DFT results

GaIrU (space group No. 189) by r2SCAN -> average volume per atom 18.9 Å³/atom